Calculated properties

* LaThAsN₄ [P2₁]: r²SCAN+rVV10 net spin moment 0.0 μ_B/atom
* RbBe2F5 [P321]: DFT-HSE06 theoretical electronic band gap 9.4 eV
* LiZn₂BO₄ [Pc]: PET-OMAD, Reuss's bound at 300 K (on a structure that the potential relaxed and DFT didn't) Reuss-averaged bulk modulus B_R at 300 K (ML potential) 132 GPa
* potassium hexafluoromolybdate(III) [Fm3̄m]: DFT-HSE06 theoretical min. direct gap 3.55 eV
* Na₃P₂S₆Cl [P1]: r²SCAN+rVV10 crystallographic density D_x 2.07 g/cm3, energy relative to competing phases 79 meV/atom, cohesive energy per atom 3.38 eV atom⁻¹
* SrAuGe3 [I4mm]: DFT-PBE average volume per atom 22 Å3/atom
* CoTiAs₂O₆ [R3]: r²SCAN+U largest local moment 2.60 μB, net magnetization 0.00 T, energy gain of the FM state over the most stable alternative spin configuration -1.9 meV per magnetic atom
* UCo₂Ga₂ intermetallic [I4/mmm]: DFT-r2SCAN average volume per atom 16 Å3/atom
* Li3Cr2O5 [P1]: r²SCAN+U formation energy per atom -2.3 eV atom⁻¹
* thallium silver selenide TlAgSe [P6̄2m]: r²SCAN+rVV10 modulus of rigidity 15 GPa, elastic modulus (E) 42 GPa
* GdOCl [P4/nmm]: DFT-PBE crystallographic density D_x 6.49 g/cm3, energy relative to competing phases 15 meV/atom, cohesive energy per atom 5.81 eV atom⁻¹
* manganese nickel silicide Mn₂NiSi₆ [Pmmm]: DFT-r2SCAN modulus of rigidity 128 GPa, elastic modulus (E) 311 GPa
* cerium platinum boride CePt₃B [P4mm]: DFT-PBE formation energy per atom -0.9 eV atom⁻¹
* cubic boron phosphide: DFT-HSE06 net spin moment 0.0 μ_B/atom
* cesium potassium scandium bromide Cs₂KScBr₆ [P2₁/c]: r²SCAN+rVV10 average volume per atom 37 Å3/atom
* sodium lutetium fluoride [I4₁/amd]: PBEsol, Reuss's bound at 300 K PBEsol Reuss bulk modulus K_R at 300 K 59 GPa